DFT results

NH₃(ads) → NH₂(ads) + H(ads) on Si-terminated tetragonal MoSi₂(112) was studied in optB88-vdW//rev-vdW-DF2 (remark: the same calculation in rev-vdW-DF2 missed its lab check), where its activation energy from the adsorbed reactant equals 0.87 eV and its transition-state level on the energy profile, with the gas-phase reactant as zero equals -0.05 eV. Within rev-vdW-DF2, the reaction cyclo[CH2CH2CHCHCH]* → CpH* + H* on Al/Ni-terminated NiAl(110) (remark: this method missed its lab check) is found to have an activation energy from the adsorbed reactant of 0.64 eV. Within rev-vdW-DF2, the reaction CC(O)CHCO* → OCCHCO* + C* on Ru(10-11) (remark: this method missed its lab check) is found to have an activation energy from the adsorbed reactant of 0.86 eV. Within rev-vdW-DF2, the dissociation of adsorbed MoO₂Cl₂ into adsorbed MoO₂Cl and Cl on Cl-precovered Mo(110) (8.0 Cl atoms per nm²) (cell cross-section 1.12 nm^2) (remark: this method missed its lab check on clean surfaces' barriers; the layer rearranges into a higher form than its reference, and a lower one may exist) is found to have an activation energy from the adsorbed reactant of 0.48 eV, a transition-state level on the energy profile, with the gas-phase reactant as zero of -1.04 eV and a transition-state energy relative to that on the clean surface, both referenced to the gas phase of 3.45 eV. the elementary step CH₃CH₂OH* + * → CH₃CH₂O* + H* on Cu(111) was studied in rev-vdW-DF2 (remark: this method missed its lab check), where its activation energy from the adsorbed reactant equals 1.12 eV and its transition-state level on the energy profile, with the gas-phase reactant as zero equals 0.63 eV. Within RPBE//rev-vdW-DF2, CHCHC* dissociation into CHC* and CH* on the Al/Sc-terminated Al₃Sc(111) surface (remark: the saddle has no imaginary mode on a rigid slab) is found to have an activation energy from the adsorbed reactant of 1.42 eV. the reaction SiClCH2CHCH2* → CH2CHCH2* + SiCl* on Ni/Si-terminated NiSi(111) was studied in optB88-vdW//rev-vdW-DF2 (remark: the same calculation in rev-vdW-DF2 missed its lab check; the surface itself rearranges), where its activation energy from the adsorbed reactant equals 0.97 eV. the decomposition SiF₃N(CH₃)₂* → SiF₂N(CH₃)₂* + F* over Si-terminated PtSi(011), indexed with b < a < c was studied in rev-vdW-DF2 (remark: this method missed its lab check), where its activation energy from the adsorbed reactant equals 0.42 eV and its transition-state level on the energy profile, with the gas-phase reactant as zero equals -0.39 eV. Within r2SCAN+rVV10//rev-vdW-DF2, the elementary step Zn(C₂H₅)F* + * → Zn(C₂H₅)* + F* on Rh(111) (remark: the same calculation in rev-vdW-DF2 missed its lab check; the slab's lower magnetic state isn't used) is found to have an activation energy from the adsorbed reactant of 0.27 eV and a transition-state level on the energy profile, with the gas-phase reactant as zero of -1.46 eV. the reaction Al(CH3CH(CH2)CH3)(Me-amd)* → Al(Me-amd)* + CH3CH(CH2)CH3* on Al-terminated θ-CuAl2(001) (Me-amd: N,N'-dimethylacetamidinate) was studied in r2SCAN+rVV10//rev-vdW-DF2 (remark: the same calculation in rev-vdW-DF2 missed its lab check), where its activation energy from the adsorbed reactant equals 0.83 eV. Within rev-vdW-DF2, the reaction Ti(CH3CH(CH3)O)2(NH)* → Ti(CH3CH(CH3)O)2N* + H* on N/Ti-terminated TiN(100) (remark: this method missed its lab check) is found to have an activation energy from the adsorbed reactant of 1.21 eV. the decomposition HCHO* → CH₂* + O* over MnP-structured RhSi (011), Si termination, axes b < a < c was studied in RPBE//rev-vdW-DF2, where its activation energy from the adsorbed reactant equals 1.21 eV and its transition-state level on the energy profile, with the gas-phase reactant as zero equals 0.25 eV. Within r2SCAN+rVV10//rev-vdW-DF2, *MoO₂(NH₂) → *MoO₂ + *NH₂ on β-Mo₂N(001) (Mo/N-terminated) (remark: the same calculation in rev-vdW-DF2 missed its lab check) is found to have an activation energy from the adsorbed reactant of 0.65 eV. the dissociation of adsorbed BN into adsorbed B and N on Al-terminated Al₃Ti(110) was studied in rev-vdW-DF2 (remark: this method missed its lab check), where its activation energy from the adsorbed reactant equals 1.18 eV. the reaction HCHO* → HCO* + H* on Co(0001) was studied in r2SCAN+rVV10//rev-vdW-DF2 (remark: the same calculation in rev-vdW-DF2 missed its lab check), where its activation energy from the adsorbed reactant equals 0.27 eV and its transition-state level on the energy profile, with the gas-phase reactant as zero equals -1.08 eV. SiH₄(a) → SiH₃(a) + H(a) on Si-terminated C54-TiSi₂(111) with 8.8 atoms/nm² of predeposited Si (cell cross-section 1.36 nm^2) was studied in r2SCAN+rVV10//rev-vdW-DF2 (remark: the same calculation in rev-vdW-DF2 missed its lab check on clean surfaces' barriers), where its activation energy from the adsorbed reactant equals 0.91 eV, its activation barrier for the back reaction starting from separately adsorbed products equals 1.65 eV and its transition-state level on the energy profile, with the gas-phase reactant as zero equals 0.70 eV. Within optB88-vdW//rev-vdW-DF2, splitting of chemisorbed SiFI₂ into adsorbed SiI₂ and a fluorine adatom on Si-terminated TaSi₂(101̄2) (remark: the same calculation in rev-vdW-DF2 missed its lab check) is found to have an activation energy from the adsorbed reactant of 0.58 eV. the reaction AlCl* → Al* + Cl* on Al/Rh-terminated RhAl(110) was studied in optB88-vdW//rev-vdW-DF2 (remark: the same calculation in rev-vdW-DF2 missed its lab check), where its activation energy from the adsorbed reactant equals 0.96 eV and its transition-state level on the energy profile, with the gas-phase reactant as zero equals -2.00 eV. Within RPBE//rev-vdW-DF2, scission of surface-bound Al(CH₃)₃ into surface-bound Al(CH₃)₂ and CH₃ on W(110) (remark: the saddle is mainly another motion than the bond's breaking; the top lies below the separated reactants or products) is found to have an activation energy from the adsorbed reactant of -0.02 eV and a transition-state level on the energy profile, with the gas-phase reactant as zero of -0.63 eV. Within rev-vdW-DF2, the reaction N2* → 2 N* on N-terminated ε-TaN(10-11) (remark: this method missed its lab check) is found to have an activation energy from the adsorbed reactant of 1.01 eV and a transition-state level on the energy profile, with the gas-phase reactant as zero of -0.79 eV. Within r2SCAN+rVV10//rev-vdW-DF2, Co(CO)(NO)* dissociation into Co(CO)* and NO* on the Co/Si-terminated CoSi(100) surface (remark: the same calculation in rev-vdW-DF2 missed its lab check; an earlier saddle may be higher; the slab's lower magnetic state isn't used) is found to have an activation energy from the adsorbed reactant of 0.80 eV. Within optB88-vdW//rev-vdW-DF2, scission of surface-bound CH₂CH(CH)O into surface-bound CH₂CHO and CH on Ir(111) (remark: the same calculation in rev-vdW-DF2 missed its lab check) is found to have an activation energy from the adsorbed reactant of 0.45 eV. the reaction SiBr3Cl* → SiBr3* + Cl* on Si-terminated tetragonal WSi2(112) was studied in RPBE//rev-vdW-DF2 (remark: the reactant is unbound in this method, so this means little), where its activation energy from the adsorbed reactant equals 0.72 eV. the loss of Br from Al(N(CH₃)₂)Br* forming Al(N(CH₃)₂)* and Br* over Al₃Ta(110) (Al-terminated) was studied in r2SCAN+rVV10//rev-vdW-DF2 (remark: the same calculation in rev-vdW-DF2 missed its lab check; the top lies below the separated reactants or products), where its activation energy from the adsorbed reactant equals 0.76 eV.